Simulation summary

Task: estimate the the study of adsorption in HSE06 (starting from r2SCAN's structures) result for rhombohedral Ti3N2(11-23) surface (R-3c).
Answer: HSE06 ΔE_ads(O) -2.686 eV

Q: What does r2SCAN+rVV10 give for triclinic PtHg7As16 (P-1)?
A: The ρ_calc is 8.46 g/cm3, the E_hull (compound itself excluded from the hull) is 139 meV atom⁻¹, the crystal binding energy relative to isolated atoms is 2.45 eV/atom and the DOS at the Fermi level is 0.20 per eV per atom.

Q: What does r²SCAN give for interstitial He in MgPt5 (Cmmm)?
A: The binding energy (BE) of one additional He atom is -3.75 eV, the ΔV_rel(He_i) is 8.4 Å³ and the ΔM_tot of the cell on adding one He atom is 0.00 μB.

Q: What does r²SCAN give for antifluorite lithium oxide?
A: The E_f is -2.0 eV/atom.
Measurements on it find a formation enthalpy of -597.9 kJ/mol, or -2.066 eV/atom (cubic, 298.15 K).

Task: estimate the r²SCAN result for D03-ordered Fe3Co.
Answer: E_f -0.1 eV/atom

Task: estimate the HSE06 result for Sr5Sn2As6 (Pbam).
Answer: theoretical energy gap 0.7 eV

Q: What does r2SCAN+rVV10 give for CeSmSi (I4/mmm)?
A: The E_f is -0.6 eV/atom.

Task: estimate the r2SCAN+rVV10 result for rhombohedral Al2Hf5N3(01-12) surface (R-3m).
Answer: work function 3.6 eV

Task: estimate the HSE06, as a correction to r2SCAN+rVV10 result for the (10-2) surface of ScV3O9 (P21).
Answer: E_vac − E_VBM (HSE06) 8.66 eV and depth of the HSE06 conduction band edge below the vacuum level at the most stable surface 5.58 eV

Task: estimate the G0W0 from r2SCAN (with r2SCAN's spin-orbit coupling added) result for cubic Ca6SnO8 (Fm-3m).
Answer: theoretical min. direct gap (G0W0, incl. SOC) 5.68 eV and smallest vertical gap minus band gap by single-shot GW including spin-orbit effects 0.00 eV

Q: What does the study of a defect in DD-RSH-CAM (with r2SCAN+rVV10's lattice and size correction) give for As replacing Se in rhombohedral RbScSe2 (R-3m)?
A: The depth of the defect donor level below the conduction band edge (DD-RSH-CAM functional) is 1.89 eV, the defect acceptor level above the VBM (DD-RSH-CAM) is 1.04 eV and the DD-RSH-CAM energy separation between the deepest defect level and the nearer of the VBM and CBM is 1.04 eV.

Task: estimate the r2SCANh result for trigonal ordered Ge0.5Si0.5O2 (P3_121).
Answer: theoretical energy gap 6.3 eV

Q: What does r2SCAN+D4 give for the (0001) surface of 1T-TiS2 (P-3m1)?
A: The ionisation energy is 6.1 eV.

Q: What does r2SCAN+U give for monoclinic Zn4Fe4Rh3VO16 (C2/m)?
A: The elastic shear modulus is 62 GPa and the tensile modulus is 168 GPa.

Task: estimate the r²SCAN result for an interstitial H atom in tetragonal Cu4AgZn5 (P4/mmm).
Answer: ΔM_tot of the cell on adding one H atom 0.00 μB

Q: What does r²SCAN give for tetragonal Hf2In4Ga (P4/mbm)?
A: The theoretical energy gap is 0.0 eV.